* Na3 Np1 S6 Sc2 (space group C2/m): r²SCAN minimum Sc–S interatomic distance 2.61 Å, minimum Np–S interatomic distance 2.78 Å, minimum Na–S interatomic distance 2.80 Å
* C17H16O2S (space group P-1): r²SCAN+rVV10 minimum C–H interatomic distance 1.08 Å, nearest-neighbour spacing d(C–C) 1.36 Å, minimum O–S interatomic distance 1.45 Å
* Ca2MgZnN (space group P4/mmm): r²SCAN minimum Mg–N interatomic distance 2.10 Å, minimum Ca–N interatomic distance 2.47 Å, minimum Ca–Zn interatomic distance 3.24 Å
* Ba1 Pb1 (space group Cmcm): r²SCAN nearest-neighbour spacing d(Pb–Pb) 3.14 Å, minimum Ba–Pb interatomic distance 3.69 Å
* Ce1 K2 O6 Te1 (space group Fm-3m): r²SCAN minimum Te–O interatomic distance 1.93 Å, minimum Ce–O interatomic distance 2.23 Å, minimum K–O interatomic distance 2.95 Å
* H2 K2 S1 (space group I4/mmm): r²SCAN nearest-neighbour spacing d(H–H) 0.75 Å, minimum K–H interatomic distance 3.03 Å, minimum H–S interatomic distance 3.19 Å
* Pt1 Sr2 (space group P-62m): r²SCAN minimum Sr–Pt interatomic distance 3.11 Å
* Nb1 P1 Ta2 (space group Cmcm): r²SCAN minimum Ta–P interatomic distance 2.51 Å, minimum Nb–P interatomic distance 2.65 Å
* PrNdO2(CN2) (space group P3m1): r²SCAN minimum C–N interatomic distance 1.23 Å, minimum Nd–O interatomic distance 2.35 Å, minimum Pr–O interatomic distance 2.36 Å
* calcium zirconate (space group I4/mcm): r²SCAN minimum Zr–O interatomic distance 2.06 Å, minimum Ca–O interatomic distance 2.48 Å
* CsScGeS3 (space group P21/m): r²SCAN+rVV10 minimum Ge–S interatomic distance 2.30 Å, minimum Sc–S interatomic distance 2.53 Å, minimum Cs–S interatomic distance 3.45 Å
* Au1 Ba2 O4 (space group I4/mmm): r²SCAN minimum Au–O interatomic distance 2.04 Å, minimum Ba–O interatomic distance 2.61 Å
* Ca1 F9 Hg2 Rb3 (space group P-3m1): r²SCAN minimum Ca–F interatomic distance 2.21 Å, minimum Hg–F interatomic distance 2.27 Å, minimum Rb–F interatomic distance 3.12 Å
* LaRh2P2 (space group I4/mmm): r²SCAN minimum Rh–P interatomic distance 2.34 Å, minimum La–P interatomic distance 3.15 Å
* C3 Sc3 V1 (space group Cmcm): r²SCAN minimum V–C interatomic distance 1.87 Å, minimum Sc–C interatomic distance 2.29 Å
* C15H16ClCuN3O2 (space group P-1): r²SCAN+rVV10 minimum H–O interatomic distance 0.99 Å, minimum H–C interatomic distance 1.08 Å, minimum C–O interatomic distance 1.28 Å, minimum N–C interatomic distance 1.30 Å, nearest-neighbour spacing d(C–C) 1.39 Å, minimum N–Cu interatomic distance 1.93 Å
* Ag1 Ba1 Sn1 (space group Imm2): r²SCAN minimum Ag–Sn interatomic distance 2.94 Å, minimum Ba–Ag interatomic distance 3.48 Å, minimum Ba–Sn interatomic distance 3.48 Å
* In2 La3 (space group Immm): r²SCAN nearest-neighbour spacing d(In–In) 2.96 Å, nearest-neighbour spacing d(La–La) 3.13 Å, minimum La–In interatomic distance 3.35 Å
* Ca5LaS6 (space group C2/m): r²SCAN minimum Ca–S interatomic distance 2.83 Å, minimum La–S interatomic distance 2.90 Å
* Mn1 Rh2 (space group Pnma): r²SCAN minimum Mn–Rh interatomic distance 2.62 Å
* Li1 Na2 Se4 U1 (space group Fmmm): r²SCAN minimum U–Se interatomic distance 2.66 Å, minimum Li–Se interatomic distance 2.82 Å, minimum Na–Se interatomic distance 2.89 Å
* La2 Rh2 Zn1 (space group C2/c): r²SCAN minimum Rh–Zn interatomic distance 2.61 Å, minimum La–Rh interatomic distance 2.88 Å
* C8H3ClO3 (space group P-1): r²SCAN+rVV10 minimum C–H interatomic distance 1.08 Å, minimum C–O interatomic distance 1.19 Å, nearest-neighbour spacing d(C–C) 1.38 Å, minimum C–Cl interatomic distance 1.72 Å
* Na3IO4 (space group Pmn21): r²SCAN minimum I–O interatomic distance 1.86 Å, minimum Na–O interatomic distance 2.33 Å